formula  space group  system  theory  remark  result
Cd1 F6 Mn1 Tl2  Fm-3m, cubic  -  PBEsol  doubtful: two programs disagree under PBEsol  calculated largest gap near E<sub>F</sub> 0.777 eV; calculated highest occupied to lowest unoccupied eigenvalue gap 0.777 eV
Ca1 Fe1 Ir1 P2  I-4m2, tetragonal  sulfur-on-phosphorus substitution (S<sub>P</sub>), 1-in-10 replacement  PBEsol  doubtful: it relaxed to a cell whose proportions differ from the given one's by over 8%  average DOS within approximately ±0.4 eV of the Fermi level 0.505 states/eV per atom
In2PSb  Cm  (010) surface, 6.6 Å film  PBEsol  -  E<sub>vac</sub> − E<sub>CBM</sub> 4.58 eV
Al1 Ca3 Na3 Sb4  P6<sub>3</sub>mc, hexagonal  scandium-on-calcium substitution (Sc<sub>Ca</sub>), 1-in-12 replacement  r²SCAN  doubtful: the moment doesn't fit the electron count, so bands are partly filled on this k-mesh  calculated largest gap near E<sub>F</sub> 0.458 eV; calculated highest occupied to lowest unoccupied eigenvalue gap 0.000 eV
BaWO4  P21/m  Se substituting for O (site 2 of 3), 1 in 16  revTPSS  doubtful: it includes the strain energy of another functional's geometry  energy of substitution 3.04 eV
Ba2 Cu2 S5 Th1 (010)  C2/m, monoclinic  4.1 Å thick  HSE06  -  average nearest-neighbor distance ⟨d<sub>NN</sub>⟩ 2.431 Å; height difference between the highest and lowest nuclei in the film 3.518 Å; minimum distance between any two atoms 2.219 Å
Ca2 Co1 Mg1 S4  Pmm2, orthorhombic  -  r²SCAN  -  ρ<sub>calc</sub> 2.959 g/cm³; average nearest-neighbor distance ⟨d<sub>NN</sub>⟩ 2.466 Å; mean separation ⟨d⟩ between magnesium and its 5 closest neighbors 2.437 Å; mean separation ⟨d⟩ between cobalt and its 5 closest neighbors 2.367 Å
Al3 As1 Ga3 P5  P2, monoclinic  tin-on-aluminum substitution (Sn<sub>Al</sub>) (next to 1 As and 3 P), 1-in-6 replacement  r²SCAN  -  energy of substitution 2.41 eV